DFT results

Q: What does r2SCAN give for the (001) facet of beta-Ga2O3 in C2/m (11.3 Å film)?
A: The average distance from each atom to its closest neighbor is 1.843 angstrom, the geometric slab thickness excluding atomic radii is 10.35 angstrom and the minimum distance between any two atoms is 1.786 angstrom.

Q: What does LDA give for the (001) facet of MgAg2 in Immm (13.3 Å film)?
A: The average distance from each atom to its closest neighbor is 2.787 angstrom, the geometric slab thickness excluding atomic radii is 11.44 angstrom and the minimum distance between any two atoms is 2.761 angstrom.

Task: estimate the PBE result for the (110) facet of AlN in Fm-3m (10.1 Å film).
Answer: average distance from each atom to its closest neighbor 1.979 angstrom, geometric slab thickness excluding atomic radii 8.570 angstrom and minimum distance between any two atoms 1.942 angstrom

Q: What does PBE give for a (111) surface slab of CeSn3 (about 8 Å thick, with La for the outermost Ce)?
A: The average distance from each atom to its closest neighbor is 3.307 angstrom, the thickness between the outermost atoms is 5.654 angstrom and the distance from a substituent to the closest unsubstituted atom of the slab is 3.269 angstrom.

Task: estimate the PBEsol result for the (11-20) facet of CoCu in R-3m (7.4 Å film).
Answer: average distance from each atom to its closest neighbor 2.378 angstrom, geometric slab thickness excluding atomic radii 6.160 angstrom and minimum distance between any two atoms 2.307 angstrom

Task: estimate the PBEsol result for the (100) facet of alpha-Pt2Si (3.9 Å film).
Answer: average distance from each atom to its closest neighbor 2.410 angstrom, geometric slab thickness excluding atomic radii 1.946 angstrom and minimum distance between any two atoms 2.410 angstrom

Q: What does PBE give for the (110) facet of B2 CuZn (10.5 Å film)?
A: The average distance from each atom to its closest neighbor is 2.554 angstrom, the geometric slab thickness excluding atomic radii is 8.603 angstrom and the minimum distance between any two atoms is 2.531 angstrom.

Q: What does PBE give for the (11-20) facet of ordered Ga0.5In0.5N in R-3m (7.9 Å film)?
A: The average distance from each atom to its closest neighbor is 2.111 angstrom, the geometric slab thickness excluding atomic radii is 6.655 angstrom and the minimum distance between any two atoms is 2.039 angstrom.

Q: What does PBE give for the (001) facet of PdSi in P4/nmm (15.1 Å film)?
A: The average distance from each atom to its closest neighbor is 2.468 angstrom, the geometric slab thickness excluding atomic radii is 13.26 angstrom and the minimum distance between any two atoms is 2.392 angstrom.

Q: What does PBEsol give for the (10-10) facet of FeSb in P6_3/mmc (13.7 Å film)?
A: The average distance from each atom to its closest neighbor is 2.511 angstrom, the geometric slab thickness excluding atomic radii is 12.47 angstrom and the minimum distance between any two atoms is 2.427 angstrom.

Q: What does r2SCAN give for the (11-20) surface of In2AsP in P3m1 (6.3 Å film)?
A: The average distance from each atom to its closest neighbor is 2.557 angstrom, the geometric slab thickness excluding atomic radii is 4.795 angstrom and the minimum distance between any two atoms is 2.501 angstrom.

Task: estimate the LDA result for the (100) surface of SrSi in Cmcm (7.1 Å film).
Answer: average distance from each atom to its closest neighbor 2.795 angstrom, geometric slab thickness excluding atomic radii 4.675 angstrom and minimum distance between any two atoms 2.376 angstrom